First-principles data

formula & system & method & remark & nuclear quadrupole coupling constant C_Q of ⁶⁷Zn [MHz] & EFG tensor asymmetry \\
\hline
a-InGaZnO4 model prepared by cooling at 3 K/ps & Zn atom (bonded to 4 O; 2.90 Å from the defect) at interstitial H (charge +1; as a hydroxyl; nearest metals Zn at 2.4 Å, In at 2.7 Å, Zn at 2.9 Å, Ga at 3.0 Å and Zn at 3.0 Å) & r²SCAN & such values missed their lab check; a learned potential made the glass; includes a lasting rearrangement of the glass & 15.6 & 0.79 \\